DFT results

F_O in amorphous Ga-Zn oxide (Ga:Zn = 5:1), mean over sites by DD-PBE0 (remark: a learned potential made the glass; not checked against measurements; the sites that gave a value needn't be typical) -> reaction energy of filling the O vacancy (negative if favourable) (from ½F2, charge 0 when empty and +1 when filled, Fermi level at the conduction band minimum) -3.22 eV, reaction energy of filling the O vacancy (negative if favourable) (from ½F2, charge +2 when empty and +1 when filled, Fermi level at the conduction band minimum) -5.83 eV